Calculated properties

rev-vdW-DF2 predicts that the SiCl2OCH3 adsorbate on the Si termination of HfSi(210) (axis convention b < c < a) has a largest Si-Cl bond length inside the adsorbate of 2.33 Å.